Calculated properties

ordered CoGe1.75Si0.25 (C2, monoclinic), uniaxial strain ε = +1.5% along [100]
functional: PBE
DOS near EF (about ±0.4 eV): 0.429 states/eV per atom
total energy per atom referenced to zero strain: 1.685 meV/atom
uniaxial normal stress (compression negative): 2.731 GPa

MgGd2Ge2 (P4/mbm, tetragonal), uniaxial strain ε = -0.75% along [001]
functional: MACE-MPA-0 (machine-learned potential)
total energy per atom referenced to zero strain: 0.494 meV/atom
uniaxial normal stress (compression negative): -0.896 GPa

In2AlSbAs2 (I-4m2, tetragonal)
functional: LDA
mean atomic volume: 27.8 Å3/atom

Ruddlesden-Popper Sr3Fe2O6 (I4/mmm, tetragonal)
functional: PBE
mean atomic volume: 13.9 Å3/atom

KH2PO3Te (Cm, monoclinic), uniaxial strain ε = +2.4% along [010]
functional: r²SCAN
mean atomic volume: 16.6 Å3/atom

ordered Sn0.5Ge0.5S, ultrathin sheet
functional: rev-vdW-DF2
ionization energy: 5.02 eV

ordered InCl0.5I0.5 (Amm2, orthorhombic), (001) in-plane biaxial strain of +1.2%
functional: rVV10
effective mass of electrons: 0.27 mₑ

Sn2PtS3Se3 (Cm, monoclinic), (001) in-plane biaxial strain of +1.6%
functional: optB88-vdW
computed smallest direct gap: 0.713 eV

ordered GaSe0.5S0.5, ultrathin sheet, uniaxial strain of +2% parallel to the shortest primitive vector, no Poisson relaxation
functional: HSE06
remark: doubtful
ionization energy: 6.40 eV

ordered TiS0.5Se1.5, ultrathin sheet
functional: PBE
DOS near EF (about ±0.2 eV): 0.216 states/eV per atom

SnZnO2 (R3m, rhombohedral)
functional: MACE-MPA-0 (machine-learned potential)
mean atomic volume: 16.6 Å3/atom

TaP (P-6m2, hexagonal)
functional: SCAN
enthalpy of formation: -0.94 eV per atom

ordered W0.375Mo0.625N (P-6m2, hexagonal)
functional: LDA
DOS near EF (about ±0.4 eV): 0.398 states/eV per atom

Ca2CoWS6 (Fm-3m, cubic), 8 GPa
functional: PBE
mean atomic volume: 18.5 Å3/atom

Gd2Au2GaP (P-6m2)
functional: PBEsol
net magnetization: 2.38 μB/atom

H4CuO2Cl2 (C2/m, monoclinic)
functional: PBEsol
remark: not the ground state
crystal density: 2.494 g/cm3
average nearest-neighbor distance: 1.340 Å
length of lattice vector a: 7.801 Å
unit-cell edge length b: 8.194 Å
c-axis length: 3.782 Å
β (conventional cell): 110.1 deg
experiment: H4CuO2Cl2 (eriochalcite, Pmna): density = 2.47 g/cm³ (synthetic)